surface reaction CCHCHCCHCC_ads → CHCCHCC_ads + CHC_ads over Mo(110) by harmonic transition-state theory on optB88-vdW//rev-vdW-DF2 (remark: the same calculation in rev-vdW-DF2 missed its lab check on barriers) => log₁₀ of the forward rate constant kf (s⁻¹) at 200 °C 2.5, log₁₀ of the forward rate constant kf (s⁻¹) at 300 °C 4.4, log₁₀ of the forward rate constant kf (s⁻¹) at 400 °C 5.7, log10 of the reverse rate coefficient in s⁻¹ per surface site at 300 °C, for unit coverages of the reacting species -1.7
RhO2(ads) → RhO(ads) + O(ads) on the Rh(111) surface by harmonic transition-state theory on rev-vdW-DF2 (remark: this method missed its lab check on barriers) => log₁₀ of the forward rate constant kf (s⁻¹) at 200 °C 10.4, log₁₀ of the forward rate constant kf (s⁻¹) at 300 °C 10.9, log₁₀ of the forward rate constant kf (s⁻¹) at 400 °C 11.2, log10 of the reverse rate coefficient in s⁻¹ per surface site at 300 °C, for unit coverages of the reacting species 11.8
BNB(ads) → BN(ads) + B(ads) on the Ru(0001) surface by harmonic transition-state theory on r2SCAN+rVV10//rev-vdW-DF2 (remark: the same calculation in rev-vdW-DF2 missed its lab check on barriers) => log₁₀ of the forward rate constant kf (s⁻¹) at 200 °C -4.5, log₁₀ of the forward rate constant kf (s⁻¹) at 300 °C -1.4, log₁₀ of the forward rate constant kf (s⁻¹) at 400 °C 0.7, log10 of the reverse rate coefficient in s⁻¹ per surface site at 300 °C, for unit coverages of the reacting species 3.3
the reaction CH3C* → CH2C* + H* on Ir(111) by harmonic transition-state theory on RPBE//rev-vdW-DF2 => log₁₀ of the forward rate constant kf (s⁻¹) at 200 °C 2.2, log₁₀ of the forward rate constant kf (s⁻¹) at 300 °C 4.1, log₁₀ of the forward rate constant kf (s⁻¹) at 400 °C 5.4, log10 of the reverse rate coefficient in s⁻¹ per surface site at 300 °C, for unit coverages of the reacting species 6.7
cyclo[CH(SiI)CHCHCHCH]* → Cp* + SiI* (* = adsorbed) on Si-terminated tetragonal MoSi2(112) by harmonic transition-state theory on r2SCAN+rVV10//rev-vdW-DF2 (remark: the same calculation in rev-vdW-DF2 missed its lab check on barriers) => log₁₀ of the forward rate constant kf (s⁻¹) at 200 °C 2.7, log₁₀ of the forward rate constant kf (s⁻¹) at 300 °C 4.5, log₁₀ of the forward rate constant kf (s⁻¹) at 400 °C 5.8